formula; space group; system; theory; remark; result
YLuO3; #8; barium on the lutetium site (site 2 of 3), substituted fraction x = 1/6; r²SCAN; -; "net spin moment of the cell 1 μB; largest spin moment on one atom 0.484 μB"
CsLiI2; #71; neutral cesium vacancy defect, 32-atom supercell; r²SCAN; doubtful: the moment doesn't fit the electron count, so bands are partly filled on this k-mesh; "net spin moment of the cell 0.813 μB; largest spin moment on one atom 0.097 μB"
Ac2SH4; #166; neutral actinium vacancy defect, 49-atom supercell; DFT-LDA; doubtful: the moment doesn't fit the electron count, so bands are partly filled on this k-mesh; "net spin moment of the cell 0.549 μB; largest spin moment on one atom 0.017 μB"
Cs2ScAgF6; Fm-3m; neutral Ag-on-Sc antisite, 40-atom cell; DFT-LDA; -; "net spin moment of the cell 2 μB; largest spin moment on one atom 0.419 μB"
Ta2O5; Pmmn; Al substituting for Ta, 6.25% Al; r²SCAN; doubtful: the moment doesn't fit the electron count, so bands are partly filled on this k-mesh; "net spin moment of the cell 1.548 μB; largest spin moment on one atom 0.888 μB"
AuBe5-type UNi5; -; copper on the nickel site (16-fold site), substituted fraction x = 1/20; GGA-PBEsol; doubtful: the moment doesn't fit the electron count, so bands are partly filled on this k-mesh; "net spin moment of the cell 0.851 μB; largest spin moment on one atom 0.380 μB"
Bi2Si3O9; #176; ruthenium on the bismuth site, substituted fraction x = 1/4; r2SCAN+rVV10; -; "net spin moment of the cell 1 μB; largest spin moment on one atom 0.802 μB"
M-type LuTaO4; #15; rhenium on the lutetium site, substituted fraction x = 1/4; mBEEF; -; "net spin moment of the cell 2 μB; largest spin moment on one atom 1.698 μB"
NaFeO2; Pc; Sn substituting for Fe, 1 in 8; r²SCAN; -; "net spin moment of the cell 4 μB; largest spin moment on one atom 3.685 μB"
CdHg3ZnS5; #8; neutral antisite mercury on the sulfur sublattice (site 1 of 5), 30-atom supercell; MS-PBEl; doubtful; "net spin moment of the cell 0.371 μB; largest spin moment on one atom 0.044 μB"
CaMn2As2; P-3m1; Te substituting for As, 1 in 12; r²SCAN; doubtful: the smearing may have much effect on the result; net spin moment of the cell 0.120 μB
ZnIn2Se4; #111; neutral zinc vacancy defect, 28-atom supercell; WC; -; "net spin moment of the cell 2 μB; largest spin moment on one atom 0.202 μB"
BaO8Cl2; #70; neutral barium vacancy defect, 44-atom supercell; GGA-PBEsol; -; "net spin moment of the cell 2 μB; largest spin moment on one atom 0.095 μB"
W4STe7; #156; arsenic on the tellurium site (site 1 of 7), substituted fraction x = 1/28; r2SCAN+rVV10; doubtful; "net spin moment of the cell 0.333 μB; largest spin moment on one atom 0.056 μB"
H4MnO2Br2; #12; neutral hydrogen vacancy defect, 36-atom supercell; r²SCAN; not the ground state; "net spin moment of the cell 19 μB; largest spin moment on one atom 4.533 μB"
SnZrCl6; #148; antimony on the tin site, substituted fraction x = 1/4; HISS; -; "net spin moment of the cell 1 μB; largest spin moment on one atom 0.474 μB"
Pb3SnO6; R-3; In substituting for Pb (site 1 of 2), 8.33% In; r²SCAN; doubtful; net spin moment of the cell 0.986 μB
NaCl-type SnSe; -; rhenium on the tin site, substituted fraction x = 1/16; r²SCAN; doubtful: the moment doesn't fit the electron count, so bands are partly filled on this k-mesh; "net spin moment of the cell 1.716 μB; largest spin moment on one atom 1.384 μB"
hexagonal Gd2O3; #164; selenium on the oxygen site (4-fold site), substituted fraction x = 1/18; r²SCAN; -; "net spin moment of the cell 84 μB; largest spin moment on one atom 6.933 μB"
open-framework Si (Si24); #63; silver at a substitutional site (site 2 of 3), substituted fraction x = 1/36; r²SCAN; doubtful; "net spin moment of the cell 0.337 μB; largest spin moment on one atom 0.038 μB"
NiC2N2S2; #12; neutral antisite nitrogen on the sulfur sublattice, 42-atom supercell; r²SCAN; -; "net spin moment of the cell 11 μB; largest spin moment on one atom 1.492 μB"
rhombohedral beta-CuCNS; -; gallium on the carbon site, substituted fraction x = 1/8; r2SCAN+rVV10; -; "net spin moment of the cell 0.980 μB; largest spin moment on one atom 0.205 μB"
Ga5AlNP5; #6; neutral phosphorus vacancy defect (site 5 of 5), 24-atom supercell; r²SCAN; doubtful; "net spin moment of the cell 0.236 μB; largest spin moment on one atom 0.025 μB"
Mg6ZrS8; #139; phosphorus on the sulfur site (6-fold site), substituted fraction x = 1/16; mBJ; doubtful; "net spin moment of the cell 0.334 μB; largest spin moment on one atom 0.136 μB"
KSnFI2; #11; tellurium on the iodine site (5-fold site), substituted fraction x = 1/12; rVV10; doubtful: the moment doesn't fit the electron count, so bands are partly filled on this k-mesh; "net spin moment of the cell 0.663 μB; largest spin moment on one atom 0.235 μB"
Cd5HgTe6; R3; neutral Cd vacancy (site 1 of 3), 24-atom cell; GGA-PBEsol; doubtful; "net spin moment of the cell 0.297 μB; largest spin moment on one atom 0.044 μB"
Cu4CrSe4; #121; tungsten on the chromium site, substituted fraction x = 1/4; HSE12; -; "net spin moment of the cell 8 μB; largest spin moment on one atom 3.276 μB"
Zn13Fe2S6Se9; #1; dopants on mutually distant sites; TASK; -; "net spin moment of the cell 8 μB; largest spin moment on one atom 3.583 μB"
Li7AuN2; #65; neutral lithium vacancy defect (12-fold site), 40-atom supercell; optB86b-vdW; -; "net spin moment of the cell 0.996 μB; largest spin moment on one atom 0.309 μB"
Ga2Te5; #87; molybdenum on the gallium site, substituted fraction x = 1/8; PBEsol+SOC; -; "net spin moment of the cell 1.018 μB; largest spin moment on one atom 0.721 μB; largest orbital moment on one atom, in size 0.047 μB"
MgGaAlO4; #8; neutral aluminum vacancy defect (6-fold site), 28-atom supercell; r²SCAN; -; "net spin moment of the cell 3 μB; largest spin moment on one atom 0.701 μB"
β-BiTaO4; -; hafnium on the bismuth site (site 2 of 2), substituted fraction x = 1/4; r2SCAN-L; -; "net spin moment of the cell 1 μB; largest spin moment on one atom 0.281 μB"